crystal  space group  system  theory  remark  result
Ga8NiMg2  No. 123  V_{Ga}⁰ defect (site 1 of 3), 33-atom host supercell  DFT (r2SCAN)  -  density of states within about 0.4 eV of the Fermi level 0.310 states/eV per atom
Tl5AlGa3Hf3  No. 22  -  DFT (r2SCAN)  -  density of states within about 0.4 eV of the Fermi level 0.308 states/eV per atom; energy of mixing from HfGaAl2 and HfGaTl2 in the I4/mmm structure 14.54 meV/atom
ordered LaAs0.5Sb0.5  No. 166  Se_{As} defect, on 1 of 7 sublattice sites  N12-SX  doubtful: the average over energy may be far from the value at the Fermi level itself, and can even change the other way  density of states within about 0.4 eV of the Fermi level 0.125 states/eV per atom
GaY8P3Se4  No. 166  Te_{Se} defect (site 2 of 2), on 1 of 8 sublattice sites  HSE12s  -  density of states within about 0.4 eV of the Fermi level 0.246 states/eV per atom
CuAg5Mg2  No. 55  Mg_{i}⁰ defect, 32-atom host supercell  SCAN+rVV10  -  density of states within about 0.4 eV of the Fermi level 0.261 states/eV per atom
Pd14ZnAs  Amm2  -  hybrid DFT (HSE06)  -  density of states within about 0.4 eV of the Fermi level 0.701 states/eV per atom
Mo3TiS8  No. 25  -  DFT (LDA)  -  density of states within about 0.4 eV of the Fermi level 0.315 states/eV per atom
InAu4Sc5  No. 123  Sc_{Au}⁰ defect (site 1 of 2), 40-atom host supercell  vdW-DF3-opt1  -  density of states within about 0.4 eV of the Fermi level 0.949 states/eV per atom
Al3Rb2  No. 139  -  DFT-PBEsol  -  density of states within about 0.4 eV of the Fermi level 0.178 states/eV per atom
Zn2Mg5Sr  No. 71  V_{Mg}⁰ defect (10-fold site), 24-atom host supercell  DFT (r2SCAN)  -  density of states within about 0.4 eV of the Fermi level 0.472 states/eV per atom
Al4Ag3AuSr2  No. 115  V_{Al}⁰ defect (site 1 of 3), 30-atom host supercell  hybrid DFT (HSE06)  -  density of states within about 0.4 eV of the Fermi level 0.427 states/eV per atom
CaAg2SnGe  Cmcm  -  AM05  -  density of states within about 0.4 eV of the Fermi level 0.353 states/eV per atom
Al3NiPt2  No. 160  V_{Pt}⁰ defect (next to 5 Al and 3 Ni), 24-atom host supercell  DFT-PBEsol  -  density of states within about 0.4 eV of the Fermi level 0.542 states/eV per atom
Sn3Ge2SiC2  No. 6  -  vdW-DF2  -  density of states within about 0.4 eV of the Fermi level 0.250 states/eV per atom
MoV3Ta2  No. 166  Mo_{V}⁰ defect, 24-atom host supercell  r2SCAN+D3(BJ)  -  density of states within about 0.4 eV of the Fermi level 0.530 states/eV per atom
Ta2HfC2  No. 71  C_{i}⁰ defect, 35-atom host supercell  TASK  -  density of states within about 0.4 eV of the Fermi level 0.282 states/eV per atom